compound  space group  system  theory  remark  result
Ni₂PtFe  I4/mmm  point defect V_{Pt}⁰, calculated in a cell of 32 atoms  DFT (PBEsol)  -  DOS within ~0.4 eV of E_F 0.971 states/eV per atom; spin polarization around the Fermi energy -44.90 %; net magnetic moment of the simulation cell (spin only) 36.18 Bohr magnetons; maximum local spin moment 3.019 Bohr magnetons
Al₅Rh₄Nb  P4/mmm  point defect Ti_{Nb}, substituted fraction x = 1/4  DFT (r2SCAN)  -  DOS within ~0.4 eV of E_F 0.322 states/eV per atom
In₃Rh₂La₃  P31m  point defect Inᵢ⁰, calculated in a cell of 24 atoms  DFT (r2SCAN)  -  DOS within ~0.4 eV of E_F 0.627 states/eV per atom
Cd₄Pt₂Sr  P4₂/mnm  point defect V_{Sr}⁰, calculated in a cell of 28 atoms  DFT (r2SCAN)  -  DOS within ~0.4 eV of E_F 0.361 states/eV per atom
La₄Si₃  I-43d  point defect Nᵢ⁰, calculated in a cell of 28 atoms  DFT (PBEsol)  -  DOS within ~0.4 eV of E_F 0.678 states/eV per atom
AuCa₂Sr₂  C2/m  point defect Y_{Sr}, substituted fraction x = 1/12  HSE12s  doubtful: the cells may differ in a second way, such as a distortion that only some of them made, so their differences needn't come from the stated change  DOS within ~0.4 eV of E_F 0.884 states/eV per atom
GaPd₂Y₃  P4/mmm  point defect Zr_{Y} (8-fold site), substituted fraction x = 1/12  DFT (r2SCAN)  -  DOS within ~0.4 eV of E_F 0.588 states/eV per atom
FeTi₃S₆  P-31c  -  DFT (PBEsol)  -  DOS within ~0.4 eV of E_F 0.671 states/eV per atom; spin polarization around the Fermi energy 7.98 %; maximum local spin moment 1.375 Bohr magnetons